r2SCAN+rVV10 run on CsMgAlF₆ (space group Imma, No. 74) finished: theoretical density = 3.96 g cm⁻³, energy above the lowest-energy combination of other phases = -43 meV/atom, cohesive energy (E_coh) = 5.10 eV/atom
r2SCAN, Reuss's bound at 300 K run on La₂Ga₂Si₃ (space group C2/m, No. 12) finished: bulk modulus in the Reuss approximation at T = 300 K from the r2SCAN meta-GGA = 68.5 GPa
r2SCAN+rVV10 run on Nb₂Mn₃Al (space group P6₃/mmc, No. 194) finished: theoretical density = 7.16 g cm⁻³, energy above the lowest-energy combination of other phases = -13 meV/atom, cohesive energy (E_coh) = 4.81 eV/atom, D(EF) = 0.58 per eV per atom
HSE06 run on Cu₂InGaS₄ (space group I4̄, No. 82) finished: computed Eg^dir = 1.67 eV
Boltzmann equation in r2SCAN+U run on lithium nickel vanadate (LiNiVO₄) (space group P4₁22, No. 91), temperature: 300 finished: mean phonon Γ/ω (r2SCAN+U, 300 K) = 2.4 %, off-diagonal share of the phonon thermal conductivity at 300 K in an r2SCAN+U BTE calculation = 9.34 %
HSE06, on the structure from r2SCAN+U run on SrMnSeO6 (space group P312) finished: electronic contribution to the dielectric constant = 3.95
HSE06 run on CaTeO3 (space group P21) finished: net magnetization = 0.0 Bohr magnetons per atom
r²SCAN run on Mg₂Ni₂Sn (space group P4/mbm, No. 127) finished: net magnetization = 0.0 Bohr magnetons per atom
r²SCAN run on Sc₄In₂O (space group I4/mmm, No. 139), (001) surface finished: surface energy σ = 0.8 J/m²
r2SCAN+rVV10 run on hafnon (hafnium orthosilicate), (310) surface finished: surface energy σ = 1.6 J/m²
r²SCAN run on MnFeGa (space group P4/nmm, No. 129) finished: modulus of rigidity (G) = 65 GPa, Young's modulus (Y) = 166 GPa
r²SCAN run on InAlN₂ (space group P3m1, No. 156) finished: K0 = 168 GPa
r²SCAN run on ferroelectric perovskite cadmium titanium oxide (space group Pna2₁, No. 33), (010) surface finished: surface energy σ = 1.0 J/m²
HSE06 run on TlNbO₄ (space group P2/c, No. 13) finished: lattice thermal conductivity along the a axis at 300 K from the Boltzmann transport equation with HSE06 = 4.87 W/(m·K), b-axis lattice thermal conductivity at 300 K (HSE06, phonon BTE) = 3.04 W/(m·K), c-axis lattice thermal conductivity at 300 K from the Boltzmann transport equation with HSE06 = 6.54 W/(m·K), HSE06 BTE mean free path Λ50 at 50% thermal conductivity accumulation at 300 K = 15.3 nm, average lattice thermal conductivity without isotope scattering at 300 K from the Boltzmann transport equation using HSE06 = 4.83 W/(m·K), four-phonon scattering rate normalized to the total rate for heat-carrying phonons at 300 K (BTE at the HSE06 level) = 6.2 %
r²SCAN run on CaAgAs (space group P6̄2m, No. 189), (101̄1) surface finished: surface energy σ = 0.9 J/m²
r²SCAN run on Sr₄BiO₇ (space group P2₁, No. 4) finished: theoretical density = 5.75 g cm⁻³, energy above the lowest-energy combination of other phases = 49 meV/atom, cohesive energy (E_coh) = 4.77 eV/atom